Calculated properties

formula & symmetry & method & remark & result \\
\hline
BaMgCr$_2$O$_8$ & No. 164 & DFT (r2SCAN) & has imaginary modes & most imaginary phonon frequency -26 cm-1; highest phonon frequency ω$_{max}$ 1046 cm-1; ω$_{LO}$,max at Γ 1030 cm-1 \\
MnSiON & No. 29 & DFT (r2SCAN) & has imaginary modes & most imaginary phonon frequency -167 cm-1 \\
Tl$_2$Pb(SeO$_4$)$_2$ & No. 166 & r2SCAN+rVV10 & has imaginary modes & most imaginary phonon frequency -34 cm-1; highest phonon frequency ω$_{max}$ 901 cm-1; ω$_{LO}$,max at Γ 901 cm-1 \\
Pb2GdAl3O8 & Pn-3m & DFT (r2SCAN) & has imaginary modes & most imaginary phonon frequency -37 cm-1; highest phonon frequency ω$_{max}$ 997 cm-1 \\
Sr$_2$AgCuSe$_2$F$_2$ & No. 115 & DFT (r2SCAN) & has imaginary modes & most imaginary phonon frequency -32 cm-1; highest phonon frequency ω$_{max}$ 372 cm-1; ω$_{LO}$,max at Γ 372 cm-1 \\
Sr$_2$BiAuO$_6$ & No. 12 & DFT (r2SCAN) & has imaginary modes & most imaginary phonon frequency -34 cm-1; highest phonon frequency ω$_{max}$ 696 cm-1; ω$_{LO}$,max at Γ 693 cm-1 \\
CaYGa$_3$O$_7$ & No. 35 & DFT (r2SCAN) & has imaginary modes & most imaginary phonon frequency -76 cm-1; highest phonon frequency ω$_{max}$ 819 cm-1; ω$_{LO}$,max at Γ 819 cm-1 \\
ordered CaGe$_{0.5}$Si$_{0.5}$N$_2$ & No. 82 & DFT (r2SCAN) & has imaginary modes & most imaginary phonon frequency -41 cm-1; highest phonon frequency ω$_{max}$ 936 cm-1; ω$_{LO}$,max at Γ 936 cm-1 \\
K2Li4UO6 & P-3m1 & DFT (r2SCAN) & has imaginary modes & most imaginary phonon frequency -191 cm-1; highest phonon frequency ω$_{max}$ 746 cm-1 \\
Ag$_5$Cu$_2$F$_{12}$ & No. 12 & DFT (r2SCAN) & has imaginary modes & most imaginary phonon frequency -122 cm-1 \\
Ti7MoN8 & Fm-3m & DFT (r2SCAN) & has imaginary modes & most imaginary phonon frequency -187 cm-1; highest phonon frequency ω$_{max}$ 627 cm-1 \\
Nd$_2$AuP$_2$O & No. 12 & DFT (r2SCAN) & has imaginary modes & most imaginary phonon frequency -15 cm-1 \\
SrAuSn2 & Cmcm & DFT (r2SCAN) & has imaginary modes & most imaginary phonon frequency -29 cm-1; highest phonon frequency ω$_{max}$ 191 cm-1 \\
FeGeO & No. 38 & DFT (r2SCAN) & has imaginary modes & most imaginary phonon frequency -69 cm-1; highest phonon frequency ω$_{max}$ 504 cm-1 \\
Hg$_2$TeO$_3$ & No. 28 & r2SCAN+rVV10 & has imaginary modes & most imaginary phonon frequency -123 cm-1; highest phonon frequency ω$_{max}$ 737 cm-1; ω$_{LO}$,max at Γ 735 cm-1 \\
BaZnF5 & Immm & DFT (r2SCAN) & has imaginary modes & most imaginary phonon frequency -80 cm-1 \\